According to r2SCAN meta-GGA, CuAgAu (space group C2/m, monoclinic) has an absorptive part of the interband relative permittivity at 0.5 eV of 81, an absorptive part of the interband relative permittivity at 0.75 eV of 44, an absorptive part of the interband relative permittivity at 1 eV of 19, an absorptive part of the interband relative permittivity at 1.25 eV of 8.2, an absorptive part of the interband relative permittivity at 1.5 eV of 4.2 and an absorptive part of the interband relative permittivity at 2 eV of 4.4.
According to r2SCAN meta-GGA, Mo$_3$C$_2$ (space group R$\bar{3}$c, rhombohedral) has an absorptive part of the interband relative permittivity at 0.5 eV of 70, an absorptive part of the interband relative permittivity at 0.75 eV of 51, an absorptive part of the interband relative permittivity at 1 eV of 47, an absorptive part of the interband relative permittivity at 1.25 eV of 42, an absorptive part of the interband relative permittivity at 1.5 eV of 34 and an absorptive part of the interband relative permittivity at 2 eV of 27.
According to r2SCAN meta-GGA, Au$_5$Zn$_4$Bi (space group P4/mmm, tetragonal) has an absorptive part of the interband relative permittivity at 3 eV of 7.2 and an absorptive part of the interband relative permittivity at 5 eV of 3.8.
At the r2SCAN meta-GGA level, MnPt$_5$Si (space group P4/mmm, tetragonal) shows an absorptive part of the interband relative permittivity at 3 eV of 16 and an absorptive part of the interband relative permittivity at 5 eV of 7.2.
At the r2SCAN meta-GGA level, Y$_8$BSe$_3$S$_4$ (space group R$\bar{3}$m, rhombohedral) shows an absorptive part of the interband relative permittivity at 3 eV of 2.7 and an absorptive part of the interband relative permittivity at 5 eV of 5.5.
At the r2SCAN meta-GGA level, BaRh$_2$Ga$_3$ (space group Cmcm, orthorhombic) shows an absorptive part of the interband relative permittivity at 0.5 eV of 57, an absorptive part of the interband relative permittivity at 0.75 eV of 58, an absorptive part of the interband relative permittivity at 1 eV of 39, an absorptive part of the interband relative permittivity at 1.25 eV of 26, an absorptive part of the interband relative permittivity at 1.5 eV of 21 and an absorptive part of the interband relative permittivity at 2 eV of 14.
At the r2SCAN meta-GGA level, La$_2$Pd$_4$ZnSb$_3$ (space group P$\bar{4}$m2, tetragonal) shows an absorptive part of the interband relative permittivity at 0.5 eV of 75, an absorptive part of the interband relative permittivity at 0.75 eV of 34, an absorptive part of the interband relative permittivity at 1 eV of 19, an absorptive part of the interband relative permittivity at 1.25 eV of 18, an absorptive part of the interband relative permittivity at 1.5 eV of 15 and an absorptive part of the interband relative permittivity at 2 eV of 14.
At the r2SCAN meta-GGA level, Sr2Pd4CuP3 (space group P-4m2) shows an absorptive part of the interband relative permittivity at 0.5 eV of 31, an absorptive part of the interband relative permittivity at 0.75 eV of 24, an absorptive part of the interband relative permittivity at 1 eV of 22, an absorptive part of the interband relative permittivity at 1.25 eV of 15, an absorptive part of the interband relative permittivity at 1.5 eV of 16 and an absorptive part of the interband relative permittivity at 2 eV of 12.
According to r2SCAN meta-GGA, Au6GaBi (space group P4/mmm) has an absorptive part of the interband relative permittivity at 3 eV of 11 and an absorptive part of the interband relative permittivity at 5 eV of 4.8.
According to r2SCAN meta-GGA, BaMgInAl2 (space group Imm2) has an absorptive part of the interband relative permittivity at 0.5 eV of 29, an absorptive part of the interband relative permittivity at 0.75 eV of 31, an absorptive part of the interband relative permittivity at 1 eV of 26, an absorptive part of the interband relative permittivity at 1.25 eV of 23, an absorptive part of the interband relative permittivity at 1.5 eV of 21 and an absorptive part of the interband relative permittivity at 2 eV of 26.
According to r2SCAN meta-GGA, Hf$_3$P$_2$ (space group Pnma, orthorhombic) has an absorptive part of the interband relative permittivity at 0.5 eV of 54, an absorptive part of the interband relative permittivity at 0.75 eV of 35, an absorptive part of the interband relative permittivity at 1 eV of 33, an absorptive part of the interband relative permittivity at 1.25 eV of 26, an absorptive part of the interband relative permittivity at 1.5 eV of 25 and an absorptive part of the interband relative permittivity at 2 eV of 19.
At the r2SCAN meta-GGA level, Nb$_2$VIr (space group P4$_2$/mmc, tetragonal) shows an absorptive part of the interband relative permittivity at 3 eV of 20 and an absorptive part of the interband relative permittivity at 5 eV of 13.
According to r2SCAN meta-GGA, Zr3Rh5Si2 (space group P4/mbm) has an absorptive part of the interband relative permittivity at 3 eV of 17 and an absorptive part of the interband relative permittivity at 5 eV of 11.
According to r2SCAN meta-GGA, CrCu$_7$ (space group Fm$\bar{3}$m, cubic) has an absorptive part of the interband relative permittivity at 0.5 eV of 68, an absorptive part of the interband relative permittivity at 0.75 eV of 50, an absorptive part of the interband relative permittivity at 1 eV of 61, an absorptive part of the interband relative permittivity at 1.25 eV of 33, an absorptive part of the interband relative permittivity at 1.5 eV of 24 and an absorptive part of the interband relative permittivity at 2 eV of 17.
At the r2SCAN meta-GGA level, Ti$_3$Nb$_3$Ge$_2$Si (space group P$\bar{6}$2m, hexagonal) shows an absorptive part of the interband relative permittivity at 3 eV of 14 and an absorptive part of the interband relative permittivity at 5 eV of 10.
According to r2SCAN meta-GGA, Sc$_2$Pd$_3$Sn$_2$ (space group R3m, rhombohedral) has an absorptive part of the interband relative permittivity at 3 eV of 12 and an absorptive part of the interband relative permittivity at 5 eV of 10.